At the r2SCAN level, Ho3CuSnS7 (P63) shows a mean Bader charge (Ho) of 1.99 e, a mean Bader charge (Cu) of 0.38 e, a mean Bader charge (Sn) of 1.62 e and a mean Bader charge (S) of -1.14 e.
At the r2SCAN level, monoclinic LaRhIn (C2/m) shows a permittivity at 633 nm (ε1) of 1.5 and a permittivity at 633 nm (ε2) of 21.